Calculated properties

An O atom (bonded to 4 Zn at 1.88 to 1.99 Å) (the higher in coupling of 2 such) in amorphous indium zinc oxide with an atomic In:Zn ratio of 1:3 (defect-free, melt-quenched sample 6) was studied in r²SCAN (remark: such values missed their lab check; a learned potential made the glass; the sign means little, as η is near 1), where its C_Q(¹⁷O) equals 1.93 MHz and its EFG asymmetry parameter η equals 0.91.

An O atom (bonded to 1 In and 3 Zn; 3.35 Å from the defect) at an O vacancy (charge 0; the missing O was bonded to 1 In and 2 Zn; nearest metals Zn at 1.2 Å, In at 1.8 Å, Zn at 2.5 Å, Zn at 3.3 Å and Zn at 3.3 Å) in a-In–Ga–Zn–O with cation ratio In:Ga:Zn = 2:1:3 was studied in r²SCAN (remark: such values missed their lab check; a learned potential made the glass), where its C_Q(¹⁷O) equals 2.58 MHz and its EFG asymmetry parameter η equals 0.23.

An O atom (bonded to 2 Ga and 1 Zn; to 2 Ga and 2 Zn without the defect; 3.34 Å from the defect) at an O vacancy with one H 2.2 Å away (charge -1; as H on metal; the missing O was bonded to 1 In and 3 Zn; the metals nearest to the vacant site are Zn at 1.5 Å, In at 1.9 Å, Zn at 2.4 Å, Zn at 2.5 Å and Zn at 3.7 Å) in a-In–Ga–Zn–O with cation ratio In:Ga:Zn = 2:1:2 was studied in LAK on r2SCAN geometries (remark: such values missed their lab check; a learned potential made the glass; metals trap two of the electrons, and in HSE06 such forms are almost never as stable as charge +1; the sign means little, as η is near 1), where its C_Q(¹⁷O) equals -3.57 MHz.

Within HSE06 on r2SCAN geometries, an O atom (bonded to 2 Ga and 1 Zn at 1.85 to 1.95 Å) in amorphous In-Ga-Zn oxide (In:Ga:Zn = 1:2:1) (defect-free, quenched sample 5) (remark: such values missed their lab check; a learned potential made the glass) is found to have a C_Q(¹⁷O) of 5.51 MHz.

Within r²SCAN, an O atom (bonded to 4 In; 3.56 Å from the defect) at an O vacancy holding one H (charge -1; as H on metal; the missing O was bonded to 4 In; nearest metals In at 2.0 Å, In at 2.1 Å, In at 2.3 Å, In at 2.4 Å and In at 3.8 Å) in amorphous indium gallium oxide with an atomic In:Ga ratio of 1:1 (remark: such values missed their lab check; a learned potential made the glass; it may ionize in a larger cell; metals trap two of the electrons, and in HSE06 such forms are almost never as stable as charge +1) is found to have a C_Q(¹⁷O) of 2.14 MHz and an EFG asymmetry parameter η of 0.28.

An O atom (bonded to 1 Ga and 3 Zn; 3.64 Å from the defect) at an O vacancy holding two H (charge +2; as one H on metal and a hydroxyl; the missing O was bonded to 2 Ga and 1 Zn; nearest metals Ga at 1.7 Å, Zn at 2.0 Å, Ga at 2.9 Å, Zn at 3.0 Å and Ga at 3.3 Å) in amorphous Ga-Zn oxide (Ga:Zn = 1:5) was studied in r²SCAN (remark: such values missed their lab check; a learned potential made the glass), where its C_Q(¹⁷O) equals -2.91 MHz and its EFG asymmetry parameter η equals 0.65.

Within r²SCAN, an O atom (bonded to 1 In and 2 Ga; 3.20 Å from the defect) at interstitial H (charge -1; as a hydroxyl; nearest metals Ga at 2.6 Å, Ga at 2.7 Å, Ga at 2.8 Å, Ga at 2.9 Å and Ga at 3.0 Å) in amorphous In-Ga oxide (In:Ga = 1:5) (remark: such values missed their lab check; a learned potential made the glass; metals trap two of the electrons, and in HSE06 such forms are almost never as stable as charge +1; includes a lasting rearrangement of the glass) is found to have a C_Q(¹⁷O) of 6.03 MHz and an EFG asymmetry parameter η of 0.31.

An O atom (bonded to 2 In and 1 Ga; 2.98 Å from the defect) at interstitial H (charge -1; as H on metal; nearest metals In at 1.9 Å, In at 1.9 Å, Ga at 2.3 Å, In at 3.2 Å and Ga at 3.3 Å) in amorphous indium gallium oxide with an atomic In:Ga ratio of 2:1 was studied in HSE06 on r2SCAN geometries (remark: such values missed their lab check; a learned potential made the glass; usually not the lowest form at this charge), where its C_Q(¹⁷O) equals 5.11 MHz.

Within r²SCAN, an O atom (neighbours Ga at 1.92 Å (which has 4 O), Ga at 1.93 Å (4 O), Zn at 2.22 Å (4 O), Zn at 2.25 Å (4 O); 1.72 Å from the defect) at an O vacancy (charge +2; the missing O was bonded to 2 Ga and 1 Zn; nearest metals Ga at 2.0 Å, Zn at 2.1 Å, Zn at 2.7 Å, Ga at 3.2 Å and Ga at 3.2 Å) in a-In–Ga–Zn–O with cation ratio In:Ga:Zn = 2:3:1 (remark: such values missed their lab check; a learned potential made the glass; includes a lasting rearrangement of the glass) is found to have a C_Q(¹⁷O) of 3.13 MHz and an EFG asymmetry parameter η of 0.36.

An O atom (bonded to 1 In and 3 Zn; 2.98 Å from the defect) at an O vacancy with one H 3.6 Å away (charge -1; as H on metal; the missing O was bonded to 3 In and 1 Ga; the metals nearest to the vacant site are Zn at 1.5 Å, Ga at 1.6 Å, In at 2.5 Å, Zn at 2.8 Å and Zn at 3.5 Å) in amorphous In-Ga-Zn oxide (In:Ga:Zn = 3:1:2) was studied in r²SCAN (remark: such values missed their lab check; a learned potential made the glass; it may ionize in a larger cell; metals trap two of the electrons, and in HSE06 such forms are almost never as stable as charge +1), where its C_Q(¹⁷O) equals 2.07 MHz and its EFG asymmetry parameter η equals 0.70.

An O atom (bonded to 1 In and 2 Ga; 3.28 Å from the defect) at an O vacancy (charge +2; the missing O was bonded to 1 Ga and 2 Zn; nearest metals Ga at 2.2 Å, Zn at 2.4 Å, Zn at 2.6 Å, Ga at 3.2 Å and Ga at 3.5 Å) in amorphous In-Ga-Zn oxide (In:Ga:Zn = 1:4:1) was studied in r²SCAN (remark: such values missed their lab check; a learned potential made the glass; includes a lasting rearrangement of the glass), where its C_Q(¹⁷O) equals 5.97 MHz and its EFG asymmetry parameter η equals 0.10.

Within HSE06 on r2SCAN geometries, an O atom (bonded to 2 In and 2 Zn; 2.88 Å from the defect) at an O vacancy (charge 0; the missing O was bonded to 3 In; nearest metals In at 1.9 Å, In at 2.0 Å, In at 2.5 Å, Zn at 3.0 Å and Zn at 3.1 Å) in amorphous indium zinc oxide with an atomic In:Zn ratio of 2:1 (remark: such values missed their lab check; a learned potential made the glass) is found to have a C_Q(¹⁷O) of 3.12 MHz.

Within HSE06 on r2SCAN geometries, an O atom (bonded to 4 Ga at 1.91 to 2.14 Å) in amorphous Ga2O3 (defect-free, quenched sample 5) (remark: such values missed their lab check; a learned potential made the glass) is found to have a C_Q(¹⁷O) of 2.74 MHz.

An O atom (neighbours Ga at 1.87 Å (which has 4 O), In at 2.15 Å (6 O), In at 2.16 Å (4 O); 2.44 Å from the defect) at interstitial H (charge -1; as H on metal; nearest metals Ga at 1.8 Å, In at 1.9 Å, Ga at 2.6 Å, In at 2.8 Å and Zn at 3.5 Å) in amorphous InGaZnO₄ cooled from the melt at 3 K/ps was studied in LAK on r2SCAN geometries (remark: such values missed their lab check; a learned potential made the glass; usually not the lowest form at this charge; includes a lasting rearrangement of the glass), where its C_Q(¹⁷O) equals 3.36 MHz and its EFG asymmetry parameter η equals 0.77.

An O atom (bonded to 1 In, 1 Ga and 1 Zn at 1.81 to 2.08 Å) in a-In–Ga–Zn–O with cation ratio In:Ga:Zn = 3:1:1 (defect-free, melt-quenched sample 6) was studied in r²SCAN (remark: such values missed their lab check; a learned potential made the glass), where its C_Q(¹⁷O) equals 4.57 MHz and its EFG asymmetry parameter η equals 0.45.

Within r²SCAN, an O atom (bonded to 3 In and 1 Ga; to 2 In and 1 Ga without the defect; 2.58 Å from the defect) at interstitial H (charge -1; as H on metal; nearest metals Ga at 1.8 Å, In at 2.0 Å, In at 2.1 Å, Ga at 3.0 Å and Ga at 3.6 Å) in amorphous indium gallium oxide with an atomic In:Ga ratio of 1:2 (remark: such values missed their lab check; a learned potential made the glass; usually not the lowest form at this charge) is found to have a C_Q(¹⁷O) of -2.07 MHz and an EFG asymmetry parameter η of 0.11.